Computed values

crystal, symmetry, system, theory, remark, result
amorphous indium gallium zinc oxide with an atomic ratio of In:Ga:Zn = 2:1:2, -, "Zn atom (bonded to 4 O; 2.88 Å from the defect) at an O vacancy (charge +2; the missing O was bonded to 2 In and 1 Zn; nearest metals In at 2.2 Å, In at 2.3 Å, Zn at 2.5 Å, Zn at 2.9 Å and Ga at 3.5 Å)", LAK on r2SCAN geometries, "such values missed their lab check; a learned potential made the glass; the sign means little, as η is near 1", C_Q(⁶⁷Zn) 13.3 MHz
wurtzite GaN, -, "(Sc_Ga–N_i) defect complex, net spin 1 μB at charge 0 and 0 μB at charge -1", DD-r2SCAN, such values missed their lab check, "photon energy of vertical emission on electron capture at charge 0, if radiative 0.12 eV; Franck-Condon photoionization energy for electron release from charge -1 2.05 eV; vertical photoluminescence energy for hole capture at charge -1 1.64 eV; vertical photoionization energy for hole emission from charge state 0 3.57 eV"
ScF3(100) at its fivefold site, -, "ligand transfer F* + GaCl3 → Cl* + GaFCl2, which hands Cl to a top Sc atom (originally bonded to 5 F), 1.62 nm² cell", HSE06-D3(BJ)//r2SCAN+rVV10, not checked against measurements, "adsorption energy of the reactant in the initial state, negative when bound -2.00 eV; reaction energy at infinite separation of both reactants and products 0.47 eV"
hydrogen-terminated Si(111) surface, -, "reaction Si3H8(g) + H* → Si2H5* + SiH4(g) (exchange with a surface group; the molecule's Si atom gives one of its own H atoms to the leaving group, and takes the surface's) at a surface Si atom, 1.15 nm² cell", transition-state theory on HSE06-D3(BJ)//r2SCAN+rVV10 with a CCSD(T) cluster correction, not checked against measurements, log10 of the first-order rate constant in s⁻¹ for barrier crossing from the adsorbed state at 800 °C 3.7; log10 of the first-order rate constant in s⁻¹ for barrier crossing from the adsorbed state at 1000 °C 5.0
"perovskite BaTiO3:Bi,Sc (2 Bi_Ba + 2 Sc_Ti per 8 f.u.)", -, "one quasi-random cell, stress-free, space group Cm, pseudocubic axes a ≤ b ≤ c", LDA, "not checked against measurements; the cell is polar, so this may be a frozen ferroelectric's response; includes local shifts around the defects", ionic contribution to the polarization based on formal charges 37.4 μC/cm²
pseudomorphic Si0.5Ge0.5 on Si(001), -, Ge atom (bonded to 1 Si at 2.41 Å and 2 Ge at 2.46 to 2.53 Å; 2.0 Å from the defect's centre; 4.8 Å into the Si0.5Ge0.5 from the interface) at a Ge vacancy (charge -1; spin moment 1 μB; 3.5 Å into the Si0.5Ge0.5 from the interface) in a stack, PBEsol ΔSCF on HSE06 geometries, atoms' shifts narrowly missed their lab check; one small model of the interface; the mean of any spin-split line, Ge 2p BE shift vs. the same atom without the defect -0.69 eV
ZrN, Fm-3m, "Sc migration by the vacancy mechanism, on Zr's site, paired with a vacancy of Zr", RPBE on r2SCAN geometries, the same calculation in r2SCAN missed its lab check, diffusion activation energy at constant vacancy concentration 4.13 eV
bare (100)-oriented germanium surface with asymmetric dimers in a primitive (2×2) pattern, -, "Al atom (bonded to 3 C, and to 2 Ge of the surface) of intact adsorbed AlMe3, coverage 0.78 per nm²", PBEsol ΔSCF on r2SCAN+rVV10 geometries, "not checked against measurements; at best metastable, as a reacted form is lower", Al 2p3/2 binding energy shift relative to Al bonded to 3 C in gas-phase trimethylaluminum -1.08 eV
bare Ru(0001), -, "gain peak (mostly the N-C stretch of CH3 bonded to N) in the infrared difference spectrum (after less before, reacting groups only, field normal to the surface, 20 cm-1 line width) of the step NMe2* → NMe* + CH3* (earlier: NMe2 is adsorbed alone), 1.0 nm² cell", r2SCAN+rVV10, not checked against measurements; the product may have lower forms, "per-cell gain in infrared absorption intensity, given as that of one equally tall line 7.4 km/mol"
amorphous SiO2 (4.1 F nm⁻²), -, "etch step (*O)2SiF2 + Cl2(g) → (*O)SiClF2 + *OCl (Cl2 breaking the Si-O back bond; once the site has reacted with 1 HF), at a site where one Si atom starts bonded to F at 1.56, F at 1.57, O at 1.60, O at 1.60 Å, 1.45 nm² cell", r2SCAN+rVV10, "one patch of a glass that a learned potential made; one site of one small amorphous model; the surface is metastable, as it has a lower form", QTAIM charge of the reacting Si atom in the transition state 3.33 e; QTAIM charge of the reacting O atom in the transition state -1.49 e
a-In-Ga-O (cation ratio In:Ga = 2:1), -, "O atom (bonded to 3 In and 1 Ga; 3.50 Å from the defect) at interstitial H (charge -1; as a hydroxyl; nearest metals In at 2.4 Å, Ga at 2.4 Å, In at 2.6 Å, In at 2.6 Å and In at 3.1 Å)", LAK on r2SCAN geometries, "such values missed their lab check; a learned potential made the glass; metals trap two of the electrons, and in HSE06 such forms are almost never as stable as charge +1; includes a lasting rearrangement of the glass", ¹⁷O quadrupole coupling constant (C_Q) 1.71 MHz
"Ni in place of Cu at a Σ5 symmetric tilt grain boundary in FCC Cu (boundary plane (310), tilt axis [001])", -, "one Ni atom per 0.20 nm² of boundary, pulled along its normal at 0 K with the lateral lattice held, 40-site bicrystal 3.6 Å across at its narrowest with boundaries 12 Å apart, strain counted from the clean bicrystal's length, tension positive", r2SCAN, "the boundary hardly binds this guest, so it's unlikely to reach this coverage; not fully relaxed", σn at ε = 15.75% 11.1 GPa; σn at ε = 16.5% 10.3 GPa; σn at ε = 18% 10.4 GPa
hexagonal La2O3, "P-3m1, No. 164", "point defect Sc_La, charge -1, spin 1/2, about Cs symmetry, nucleus: La with 7 O at 2.33 to 2.77 Å, 6.73 Å from the atom with the most spin, mean of 2 alike", PBEsol on HSE06 geometries, "hardly checked against measurements for such a metal; the cell is far too small for this state; the orbital term is left out, and may be large; the isotropic part lacks core polarization", isotropic hyperfine constant a_iso of ¹³⁹La 13.8 MHz; lanthanum-139 axial hyperfine parameter b (with A∥ = a + 2b) -0.26 MHz
am-InGaZnO4, -, "11 O atoms (those within 4 Å of the defect) at an O vacancy (charge +2; the missing O was bonded to 4 Zn; nearest metals Zn at 2.3 Å, Zn at 2.4 Å, Zn at 2.4 Å, Zn at 3.3 Å and Zn at 3.4 Å)", r2SCAN, "not checked against measurements; a learned potential made the glass; without the cell's charged background, about 0.2 eV higher per unit of positive charge", "mean O 1s ΔBE (initial state, same atoms, defective minus defect-free) 0.12 eV"
alpha-Al2O3, R-3c, "C on Al's site next to Cl on O's site, charge +1, spin 1/2, about C1 symmetry, nucleus: Al with 6 O at 1.81 to 2.04 Å, 3.03 Å from the atom with the most spin", DD-PBE0 on HSE06 geometries, -, aluminum-27 nuclear quadrupole coupling eQV_zz/h 3.83 MHz; N↑ − N↓ in the atom's Voronoi cell 0.007 electrons
SiO2 on the polar faces of 4H-SiC, -, C atom (bonded to 1 H at 1.10 Å and 3 Si at 1.86 to 1.87 Å; bonded to the added H; 1.0 Å into the 4H-SiC from the interface at the Si face (0001) of 4H-SiC) at a Si vacancy with added 3 H (charge 0; spin moment 1 μB; 3.1 Å into the 4H-SiC from the interface at the Si face (0001) of 4H-SiC) in a stack, r2SCAN ΔSCF on HSE06 geometries, atoms' shifts narrowly missed their lab check; one small model of the interface; the mean of any spin-split line, C 1s BE shift vs. the same atom without the defect 0.15 eV
rutile GeO2, P42/mnm, "Rh on Ge's site, charge +1, spin 1, about D2h symmetry, nucleus: Ge with 6 O at 1.87 to 1.95 Å, 3.47 Å from the atom with the most spin, mean of 4 alike", r2SCAN on HSE06 geometries, the isotropic part lacks core polarization, isotropic component of the germanium-73 hyperfine tensor 1.23 MHz; ⁷³Ge anisotropic hf coupling A_aniso (A∥ = A_iso + 2A_aniso) -0.03 MHz
Al-doped tetragonal (P42/nmc) Hf0.75Zr0.25O2 with Al on 6.25% of cation sites and compensating vacancies on 1.56% of O sites, -, "stress-free, one quasi-random Hf23Zr7Al2O63 cell", r2SCAN+rVV10, "this method missed its lab check; the tetragonal cell is distorted, and is tetragonal only on average", energy above the polar orthorhombic phase (Pca2_1) 23.3 meV per formula unit
*Mo(NH2)(PF3)4 → *Mo(PF3)4 + *NH2 on β-Mo2N(001) (Mo/N-terminated), -, -, optB88-vdW//rev-vdW-DF2, "the same calculation in rev-vdW-DF2 missed its lab check; only an estimate, as no saddle converged", activation energy (Ea) relative to the adsorbed reactant state 1.02 eV
3R-MoS2, "R3m, No. 160", point defect Pt_Mo, r2SCAN+rVV10 with HSE06 band edges, such peaks were too low in GaN, peak emission energy Eem for electron capture at charge 0 (if radiative) 0.70 eV
beta-Si3N4, -, "(O_N–V_N) defect complex, on the N site with 3 Si neighbours at a mean 1.73 Å and the N site with 3 Si neighbours at a mean 1.74 Å, net spin 1 μB at charge +1 and 0 μB at charge 0", DD-r2SCAN, one charge is never the lowest (negative U), "generalised configuration coordinate offset ΔQ between the +1 and 0 charge states 1.72 amu^½ Å; largest atom displacement on changing charge state, +1/0 0.18 Å"
the reaction NbBr5* → NbBr4* + Br* on Si-terminated NbSi2(10-12) precovered with 13.7 Si per nm², -, 1.53 nm² cell, harmonic transition-state theory on optB88-vdW//rev-vdW-DF2, "the same calculation in rev-vdW-DF2 missed its lab check on clean surfaces' barriers; the layer has a lower arrangement that the search missed; the barrier may be too high, as the path starts above the reactants' lowest state; the surface itself rearranges; may be too fast, as any rise to the separated fragments isn't counted", log10 of the reactive sticking coefficient at 300 °C 0.0
Al3Sc, Pm-3m, "L12 structure, in biaxial tension in (110), equal strains in the plane, free along its normal", r2SCAN, -, εzz at εxx = εyy = 0.8% -0.3 %; εzz at εxx = εyy = 2% -0.7 %; εzz at εxx = εyy = 4% -1.3 %; εzz at εxx = εyy = 6% -1.8 %; εzz at εxx = εyy = 8% -2.3 %; εzz at εxx = εyy = 10% -2.8 %
out-diffusion of N at the ferromagnetically ordered Ni(111) surface, -, "2.1 N atoms/nm², from its most stable site up to 2.15 Å deep to that on the surface", rev-vdW-DF2, this method missed its lab check, overall energy barrier without zero-point correction 0.55 eV; zero-point energy correction to the barrier -0.03 eV; attempt frequency at 300 °C 8.6e+12 s⁻¹